Calculated properties

crystal  space group  system  theory  remark  result
m-HfO₂  -  Ag_Hf, charge -2, spin 1/2, about C1 symmetry, nucleus: O with 2 Hf at 1.99 to 2.06 Å and 1 Ag at 2.06 Å, 2.06 Å from the atom with the most spin  DD-PBE0 on HSE06 geometries  -  isotropic ¹⁷O hyperfine constant A_iso -63.0 MHz; A_dip(¹⁷O) (A∥ = A_iso + 2A_dip) -22.9 MHz; CQ(¹⁷O) -3.03 MHz; N↑ − N↓ in the atom's Voronoi cell 0.137 electrons
rock salt MgO  -  V_Mg–Ti_Mg pair, charge +1, spin 1/2, about Cs symmetry, nucleus: O with 6 Mg at 2.08 to 2.15 Å, 2.96 Å from the atom with the most spin  HSE06 hybrid DFT  HSE06, which gave the structure, may spread the hole too far  isotropic ¹⁷O hyperfine constant A_iso -1.25 MHz; A_dip(¹⁷O) (A∥ = A_iso + 2A_dip) -3.71 MHz; CQ(¹⁷O) -0.59 MHz; nuclear quadrupole coupling asymmetry η 0.63; N↑ − N↓ in the atom's Voronoi cell 0.020 electrons; local p-channel spin population (PAW-sphere projection) 0.018 electrons
monoclinic O₂Zr  -  N_O–Al_Zr pair, charge -1, spin 1/2, on the O site with 3 Zr at a mean 2.09 Å, about C1 symmetry, nucleus: O with 3 Zr at 2.05 to 2.16 Å, 2.82 Å from the atom with the most spin  PBEsol on HSE06 geometries  this charge is never the stable one  isotropic ¹⁷O hyperfine constant A_iso -9.46 MHz; A_dip(¹⁷O) (A∥ = A_iso + 2A_dip) -6.49 MHz; CQ(¹⁷O) 0.62 MHz; N↑ − N↓ in the atom's Voronoi cell 0.042 electrons
alpha-Al₂O₃  -  Mg_Al–F_O pair, charge -1, spin 1/2, about C1 symmetry, nucleus: O with 4 Al at 1.82 to 2.04 Å, 2.04 Å from the atom with the most spin  DD-PBE0 on HSE06 geometries  this charge is never the stable one  isotropic ¹⁷O hyperfine constant A_iso -166 MHz; A_dip(¹⁷O) (A∥ = A_iso + 2A_dip) -10.2 MHz; CQ(¹⁷O) 2.22 MHz; N↑ − N↓ in the atom's Voronoi cell 0.100 electrons
HfSiO4  I41/amd  Ti on Hf's site, charge +1, spin 1/2, about C1 symmetry, nucleus: O with 1 Si at 1.61 Å, 1 Hf at 2.21 Å and 1 Ti at 2.23 Å, 2.5 Å from the atom with the most spin  r²SCAN on HSE06 geometries  in a test radical the isotropic part was over 25% off the all-electron value  isotropic ¹⁷O hyperfine constant A_iso -7.87 MHz; A_dip(¹⁷O) (A∥ = A_iso + 2A_dip) -9.89 MHz
C-type O₃Y₂  -  Co_Y, charge -2, spin 1, on the Y site with 6 O at a mean 2.28 Å, about C1 symmetry, nucleus: O with 3 Y at 2.16 to 2.23 Å, 2.86 Å from the atom with the most spin  PBEsol on HSE06 geometries  -  isotropic ¹⁷O hyperfine constant A_iso -4.76 MHz; A_dip(¹⁷O) (A∥ = A_iso + 2A_dip) -2.14 MHz; CQ(¹⁷O) -0.72 MHz; N↑ − N↓ in the atom's Voronoi cell 0.023 electrons
bixbyite In₂O₃  Ia3̄  Mg_In–Al_In pair, charge 0, spin 1/2, on the In site with 6 O at a mean 2.18 Å and the In site with 6 O at a mean 2.19 Å, about C1 symmetry, nucleus: O with 1 Al at 1.93 Å, 2 In at 2.25 to 2.26 Å and 1 Mg at 2.28 Å, 2.54 Å from the atom with the most spin  HSE06 hybrid DFT  a lower, rearranged state exists  isotropic ¹⁷O hyperfine constant A_iso -23.2 MHz; A_dip(¹⁷O) (A∥ = A_iso + 2A_dip) -23.7 MHz; CQ(¹⁷O) -3.59 MHz; nuclear quadrupole coupling asymmetry η 0.25; N↑ − N↓ in the atom's Voronoi cell 0.142 electrons; s contribution to the site's PAW-sphere spin magnetisation 0.004 electrons
rutile O₂Ti  -  Ru_Ti, charge +2, spin 1, about C2 symmetry, nucleus: O with 3 Ti at 1.93 to 1.99 Å, 3.98 Å from the atom with the most spin, mean of 2 alike  HSE06 hybrid DFT  -  isotropic ¹⁷O hyperfine constant A_iso -0.59 MHz; A_dip(¹⁷O) (A∥ = A_iso + 2A_dip) -0.55 MHz; CQ(¹⁷O) 1.70 MHz; nuclear quadrupole coupling asymmetry η 0.81; N↑ − N↓ in the atom's Voronoi cell 0.005 electrons; local p-channel spin population (PAW-sphere projection) 0.004 electrons